formula & case & theory & remark & Hf 4f7/2 BE shift vs. Hf bound to 3 N and 5 C in CpHf(NMe2)3 vapor [eV] \\
\hline
($\bar{1}$11)-oriented monoclinic HfO$_2$ after surface hydroxylation (2.3 × 10¹⁴ terminal and 2.3 × 10¹⁴ bridging OH groups/cm²) & Hf atom (in C9H16HfN2; bonded to 2 N and 6 C, and to 2 O of the surface) of the adsorbed product of the step O-Hf(C5H5)(NMe2)2* + O → O-Hf(C5H5)(NMe2)(NMeCH2)* + OH (earlier: HfCp(NMe2)3 binds at O-H and loses NMe2 as HNMe2), 0.76 nm⁻² coverage & PBEsol ΔSCF on r2SCAN+rVV10 geometries & not checked against measurements; the product may have lower forms; less sure for a transition metal in a compound & 0.45 \\